Simulation summary

At the r2SCAN meta-GGA level, Sn at the Mo(110)/β-Si3N4(0001) coincidence interface (one solute atom per 1.05 nm², matched at 15:2 surface cells, rotated by 19.5°, Si3N4 strained by 3.6% and 1.5%) (remark: not checked against measurements; an idealized interface, with no sites tried inside the Si3N4; the fracture surfaces are metastable) shows a free-surface segregation energy of a solute from a substitutional site in bulk Mo to the Mo fracture surface (negative if bound) of -2.45 eV.
According to r2SCAN meta-GGA, Ti at the Σ3 (112)[1-10] symmetric tilt grain boundary in bcc Mo (one solute atom per 0.73 nm²) (remark: not checked against measurements) has a surface segregation energy from a substitutional site in bulk Mo, solute at its most stable site on either fracture surface (negative if bound) of 0.00 eV.
According to r2SCAN meta-GGA, Sn at the Mo(001)/TiN(001) coincidence interface (one solute atom per 0.79 nm², matched at 8:9 surface cells, rotated by 45°, TiN strained by -0.7% and -0.7%) (remark: not checked against measurements; an idealized interface, with no sites tried inside the TiN) has an E_seg^FS, solute from a bulk substitutional site in Mo to the TiN fracture surface (negative = binding) of -0.09 eV.
According to r2SCAN meta-GGA, W segregated to the coincidence interface between Mo(110) and Ru(0001) (one solute atom per 1.05 nm², matched at 15:16 surface cells, rotated by 24.7°, Ru strained by 3% and 0.9%) (remark: not checked against measurements; an idealized interface, with no sites tried inside the Ru) has a free-surface segregation energy of a solute from a substitutional site in bulk Mo to the Mo fracture surface (negative if bound) of 0.01 eV.
At the r2SCAN meta-GGA level, interfacial Ti in the Mo(110)/N-TaN(0001) coincidence interface (N-terminated TaN, WC structure type) (one solute atom per 1.05 nm², matched at 15:14 surface cells, rotated by 0.4°, TaN strained by 1.4% and -0.7%) (remark: not checked against measurements; an idealized interface, with no sites tried inside the TaN; the fracture surfaces are metastable) shows a free-surface segregation energy of a solute from a substitutional site in bulk Mo to the Mo fracture surface (negative if bound) of -0.16 eV.
At the r2SCAN meta-GGA level, solute Mn at the Mo(110)/bcc-Ta(110) CSL heterointerface (one solute atom per 0.63 nm², matched at 9:8 surface cells, rotated by 19.5°, Ta strained by 1.1% and 1.1%) (remark: not checked against measurements; an idealized interface, with no sites tried inside the Ta; an atom of the conductor has entered the other material) shows a free-surface segregation energy of a solute from a substitutional site in bulk Mo to the Mo fracture surface (negative if bound) of -1.21 eV.
According to r2SCAN meta-GGA, W segregated to the coincidence interface between Mo(110) and Ti(0001) (one solute atom per 1.05 nm², matched at 15:14 surface cells, rotated by 0.4°, Ti strained by 1.4% and -0.6%) (remark: not checked against measurements; an idealized interface, with no sites tried inside the Ti; the partner has distorted; a lower, rearranged form isn't counted; the host has moments that may be an artifact) has a free-surface segregation energy E_seg (substitutional site in bulk Mo → Ti fracture surface, negative if bound) of 2.58 eV.
At the r2SCAN meta-GGA level, manganese at the coincidence-lattice interface of molybdenum (110) with the oxygen-terminated (0001) face of α-quartz SiO2 (one solute atom per 1.19 nm², matched at 17:6 surface cells, rotated by 4.7°, SiO2 strained by -0.9% and -4.3%) (remark: not checked against measurements; an idealized interface, with no sites tried inside the SiO2; the partner has distorted; the conductor would break within itself first; the fracture surfaces are metastable; the bare oxygen-rich face may have a lower form) shows a free-surface segregation energy of a solute from a substitutional site in bulk Mo to the Mo fracture surface (negative if bound) of -0.87 eV.